Rh substituting for V (12-fold site) in V5Se4 (I4/m) (1 in 15) was studied in r2SCAN-L (remark: doubtful: it includes the strain energy of another functional's geometry), where its substitutional energy equals 1.05 eV. Within r2SCAN+SOC, Sn substituting for Ge in CaPtGe (P31m) (1 in 9) (remark: doubtful: it includes the strain energy of another functional's geometry) is found to have a substitutional energy of -0.14 eV. A (10-10) film of Ti2ZnN (about 13 Å thick, with Cr for the outermost Ti) was studied in DFT (r2SCAN), where its theoretical E_gap equals 0.00 eV. Hf substituting for Ti in TiAu2 (I4/mmm) (1 in 9) was studied in BLYP, where its N(E) within ~0.4 eV of EF equals 0.665 states/eV per atom, its spin polarization near EF equals 30.56 %, its net spin magnetic moment per cell equals 3.69 Bohr magnetons and its max. atomic spin moment ms equals 0.465 Bohr magnetons. Within DFT (r2SCAN), an As substitutional on Sn in SnNb4Se8 (F-43m) (site fraction 1/4) (remark: doubtful: the moment doesn't fit the electron count, so bands are partly filled on this k-mesh) is found to have a net spin magnetic moment per cell of 1.998 Bohr magnetons and a max. atomic spin moment ms of 0.293 Bohr magnetons. A neutral B vacancy defect in cubic perovskite Rh3ScB (35 atoms/cell) was studied in HISS, where its N(E) within ~0.4 eV of EF equals 0.432 states/eV per atom. Within MACE-MPA-0 (machine-learned potential), Cu4C4N4TeSeS2 (Cm) is found to have a bulk modulus B0 of 36 GPa. La2SbSe (R-3m) was studied in SevenNet-0 (machine-learned potential), where its second-order elastic constant C44 equals 33.16 GPa, its polycrystalline Poisson's ratio ν (Hill average) equals 0.349, its isotropic aggregate VP equals 3.708 km/s, its transverse sound velocity vt of the polycrystalline aggregate equals 1.785 km/s and its Debye temperature ΘD from the average sound velocity equals 188.5 K. Within PET-OMAD-S (machine-learned potential), ZrRh8Sb2 (Immm) is found to have a volume of 15.8 Å³/atom. Within hybrid DFT (HSE06), SnAuPd4 (C2/m) is found to have a theoretical E_gap of 0.00 eV. A Zn substitutional on Al (next to 5 Al, 4 Ni and 4 Pt) in Al3NiPtRh (P4mm) (site fraction 1/12) was studied in hybrid DFT (HSE06), where its N(E) within ~0.4 eV of EF equals 0.266 states/eV per atom. Al4Ga4N7P (Pm) was studied in PBEsol0, where its theoretical energy separation between the highest filled and lowest empty states equals 1.363 eV.